Simulation summary

[HSE06 hybrid DFT] In2Au2Sn in P3m1 (remark: doubtful: it includes the strain energy of another functional's geometry): enthalpy of formation = -0.03 eV per atom
[vdW-DF] Cd7STe6 in R3m (remark: doubtful: it includes the strain energy of another functional's geometry): enthalpy of formation = -0.46 eV per atom
[DFT-LDA] W2HfS2Se2Te2 in P3m1 (remark: doubtful: it includes the strain energy of another functional's geometry): enthalpy of formation = -0.66 eV per atom
[TM] As2S5 in C2/m (remark: doubtful: it includes the strain energy of another functional's geometry): enthalpy of formation = -0.04 eV per atom; vs experiment: As2S5 (amorphous): formation enthalpy -146 kJ/mol (298.15 K)